Computed values

wurtzite ZnO (P63mc), vacancy on Zn's site, charge -2 | DFT-PBEsol (remark: a lower structure may have been missed; this charge state may not be the stable one) | distance of the 3 nearest-neighbour O atoms from the vacant lattice site 2.11 Å | separation between the vacancy and its 4th closest O atom 2.26 Å
amorphous multicomponent oxide with In, Ga and Zn cations in a mole ratio of 1:1:2, In atom (bonded to 5 O at 2.10 to 2.25 Å), defect-free, melt-quenched sample 1 | HSE06 on r²SCAN geometries (remark: such values missed their lab check, which had only other elements; a learned potential made the glass; the sign means little, as η is near 1) | C_Q(¹¹⁵In) 223 MHz